We ran hybrid DFT (HSE06) on CaScCu2Ge2 in #164 and found that its elastic constant C33 is 90.51 GPa, its elastic constant C44 is 37.76 GPa, its VRH Poisson's ratio is 0.231, its longitudinal wave speed cL in a polycrystal is 5.085 km s⁻¹, its transverse sound velocity vt of the polycrystalline aggregate is 3.009 km s⁻¹ and its θD from elastic constants is 375.2 K.
When TiSi4C5 in #156 is calculated with DFT (PBEsol), the elastic constant C33 is 436.0 GPa, the elastic constant C44 is 51.48 GPa, the VRH Poisson's ratio is 0.288, the longitudinal wave speed cL in a polycrystal is 10.11 km s⁻¹, the transverse sound velocity vt of the polycrystalline aggregate is 5.520 km s⁻¹ and the θD from elastic constants is 828.4 K.
When Os4Al3Si in P4/mmm is calculated with HISS, the elastic constant C33 is 460.2 GPa, the elastic constant C44 is 158.0 GPa, the VRH Poisson's ratio is 0.276, the longitudinal wave speed cL in a polycrystal is 5.943 km s⁻¹, the transverse sound velocity vt of the polycrystalline aggregate is 3.305 km s⁻¹ and the θD from elastic constants is 466.6 K.
When Hf3C2N in #164 is calculated with hybrid DFT (HSE06), the elastic constant C33 is 520.8 GPa, the elastic constant C44 is 205.9 GPa, the VRH Poisson's ratio is 0.187, the longitudinal wave speed cL in a polycrystal is 6.388 km s⁻¹, the transverse sound velocity vt of the polycrystalline aggregate is 3.963 km s⁻¹ and the θD from elastic constants is 564.9 K.
We ran DFT (PBEsol) on WMoSi4 in #129 and found that its elastic constant C33 is 541.6 GPa, its elastic constant C44 is 208.7 GPa, its VRH Poisson's ratio is 0.167, its longitudinal wave speed cL in a polycrystal is 7.708 km s⁻¹, its transverse sound velocity vt of the polycrystalline aggregate is 4.872 km s⁻¹ and its θD from elastic constants is 673.4 K.
When Ti3WAl2 in P4/mmm is calculated with DFT (PBEsol), the elastic constant C33 is 185.3 GPa, the elastic constant C44 is 89.03 GPa, the orientationally averaged unscreened plasma frequency is 2.853 eV, the intraband plasma frequency ωp (E ∥ ab) is 3.174 eV, the ωp ∥ c is 2.067 eV and the direction-averaged ρλ is 17.72 10⁻¹⁶ Ω m².
We ran DFT (PBEsol) on lithium hexafluorosilicate in #162 and found that its elastic constant C33 is 162.6 GPa, its elastic constant C44 is 36.73 GPa, its VRH Poisson's ratio is 0.235, its longitudinal wave speed cL in a polycrystal is 6.195 km s⁻¹, its transverse sound velocity vt of the polycrystalline aggregate is 3.644 km s⁻¹ and its θD from elastic constants is 574.2 K.
We ran DFT (PBEsol) on ThOsH6 in #166 and found that its elastic constant C33 is 153.5 GPa, its elastic constant C44 is 54.94 GPa, its VRH Poisson's ratio is 0.255, its longitudinal wave speed cL in a polycrystal is 4.306 km s⁻¹, its transverse sound velocity vt of the polycrystalline aggregate is 2.469 km s⁻¹ and its θD from elastic constants is 403.0 K.
When BaSr2O3 in #164 is calculated with DFT (PBEsol), the elastic constant C33 is 153.7 GPa, the elastic constant C44 is 53.38 GPa, the VRH Poisson's ratio is 0.259, the longitudinal wave speed cL in a polycrystal is 5.271 km s⁻¹, the transverse sound velocity vt of the polycrystalline aggregate is 3.005 km s⁻¹ and the θD from elastic constants is 379.2 K.
We ran DFT (PBEsol) on BaMg2AgZn in #107 and found that its elastic constant C33 is 52.20 GPa, its elastic constant C44 is 18.90 GPa, its orientationally averaged unscreened plasma frequency is 4.940 eV, its intraband plasma frequency ωp (E ∥ ab) is 5.008 eV, its ωp ∥ c is 4.801 eV and its direction-averaged ρλ is 13.23 10⁻¹⁶ Ω m².
We ran DFT (PBEsol) on CaAs2O6 in #162 and found that its elastic constant C33 is 145.7 GPa, its elastic constant C44 is 49.94 GPa, its VRH Poisson's ratio is 0.274, its longitudinal wave speed cL in a polycrystal is 6.867 km s⁻¹, its transverse sound velocity vt of the polycrystalline aggregate is 3.831 km s⁻¹ and its θD from elastic constants is 559.7 K.
When Rb2Ba2BiSb in #115 is calculated with PBE0, the elastic constant C33 is 33.33 GPa, the elastic constant C44 is 7.13 GPa, the VRH Poisson's ratio is 0.298, the longitudinal wave speed cL in a polycrystal is 2.642 km s⁻¹, the transverse sound velocity vt of the polycrystalline aggregate is 1.417 km s⁻¹ and the θD from elastic constants is 127.5 K.
When Mg2YSnN in #123 is calculated with DFT (PBEsol), the elastic constant C33 is 209.4 GPa, the elastic constant C44 is 70.78 GPa, the orientationally averaged unscreened plasma frequency is 1.645 eV, the intraband plasma frequency ωp (E ∥ ab) is 1.878 eV, the ωp ∥ c is 1.032 eV and the direction-averaged ρλ is 105.6 10⁻¹⁶ Ω m².
We ran DFT (PBEsol) on Cs2Sr2BiAs in #99 and found that its elastic constant C33 is 27.94 GPa, its elastic constant C44 is 4.01 GPa, its VRH Poisson's ratio is 0.302, its longitudinal wave speed cL in a polycrystal is 2.405 km s⁻¹, its transverse sound velocity vt of the polycrystalline aggregate is 1.280 km s⁻¹ and its θD from elastic constants is 120.5 K.
When W2TiCuAl8 in #149 is calculated with DFT (PBEsol), the elastic constant C33 is 237.1 GPa, the elastic constant C44 is 76.64 GPa, the VRH Poisson's ratio is 0.306, the longitudinal wave speed cL in a polycrystal is 5.835 km s⁻¹, the transverse sound velocity vt of the polycrystalline aggregate is 3.082 km s⁻¹ and the θD from elastic constants is 415.9 K.
When FrRbK2OCl2 in #107 is calculated with DFT (PBEsol), the elastic constant C33 is 27.71 GPa, the elastic constant C44 is 2.94 GPa, the VRH Poisson's ratio is 0.311, the longitudinal wave speed cL in a polycrystal is 2.696 km s⁻¹, the transverse sound velocity vt of the polycrystalline aggregate is 1.411 km s⁻¹ and the θD from elastic constants is 148.1 K.